compound & symmetry & functional & colour CIELAB (L*) & colour CIELAB (a*) & colour CIELAB (b*) & colour CIELAB (C*) \\
\hline
CePa₈ & I4/mmm & DFT-r2SCAN & 88 & -1 & 2 & 2 \\